DFT results

Calculations on BaGeTeO6 (P-31c, No. 163) with DFT-r2SCAN yield an absolute value of eQV_zz/h at the oxygen nucleus of 6.27 MHz and a max. NQR freq. (O) of 1.72 MHz.
Calculations on Zr2Ni3Sn2 (R3m, No. 160) with DFT-r2SCAN yield a ΔH_f of -0.57 eV/atom.
With r2SCAN+U, we obtain for MgNiW2O8 (P1, No. 1) an absolute value of eQV_zz/h at the nickel nucleus of 9.09 MHz and a max. NQR freq. (Ni) of 5.16 MHz.
Calculations on Fe2AuO (Ima2) with DFT-r2SCAN yield a d ln μ/d ln V of the magnetic moment μ of 0.28 and a bulk modulus of 128 GPa.
Calculations on Dy5Ge3B (P63/mcm, No. 193) with DFT-r2SCAN yield a L* (CIELAB colour) of 73, an a* value of -1, a b* coordinate in CIELAB colour space of 2 and a C*_ab of 2.
Calculations on Sc6PTe5 (C2/m, No. 12) with DFT-r2SCAN yield a B_0 of 64 GPa.
With DFT-r2SCAN, we obtain for MgCoSn3 (C2/m) an absolute value of eQV_zz/h at the cobalt nucleus of 19.1 MHz and a max. NQR freq. (Co) of 4.04 MHz.
With DFT-r2SCAN, we obtain for Pd2RhTe4 (C2/m, No. 12) a width of the hyperbolic region of 0.00 eV and an average interband dielectric loss factor ε″ over the 800–2500 nm band of 50.
With DFT-r2SCAN, we obtain for Ag2Ga2Sn (C2/m, No. 12) an unscreened free-electron (Drude) plasma energy of 7.36 eV, an unscreened plasma energy (minimum over polarisation directions) of 6.31 eV, a first (lowest) plasmon energy of 11.41 eV, a plasmonic figure of merit −ε′/ε″ at 633 nm of 0.58, a solar absorptance of an opaque sample of 25 % and a fraction of daylight transmitted by a 10-nm-thick film of 13 %.
With DFT-r2SCAN, we obtain for Zr4Ir2In5 (P2/m, No. 10) an ε_2^inter(3 eV) of 15 and an ε_2^inter(5 eV) of 12.
Calculations on CaLa2PdIn3Ge2 (Amm2, No. 38) with DFT-r2SCAN yield a 11 component of the elastic stiffness tensor in Voigt notation of 127 GPa, a 12 component of the elastic stiffness tensor in Voigt notation of 46.3 GPa, a 13 component of the elastic stiffness tensor in Voigt notation of 42.2 GPa, a 22 component of the elastic stiffness tensor in Voigt notation of 104 GPa, a 23 component of the elastic stiffness tensor in Voigt notation of 46.8 GPa and a 33 component of the elastic stiffness tensor in Voigt notation of 104 GPa.
With r2SCAN shifted to the HSE06 gap, we obtain for LuSnSbO6 (P312, No. 149) an ordinary refractive index at 589 nm of 1.94 and a real part of the refractive index for E ∥ c at 589 nm of 1.88.